crystal	space group	system	functional	result
tetragonal Co4Ni5	I4/mmm	(100)-oriented surface, 11.0-Å-thick slab	MEAM (force field)	surface energy per unit area 2.0 J m-2
cubic MgPtNiAl	F-43m	-	r2SCAN	mean atomic volume 14 Å3/atom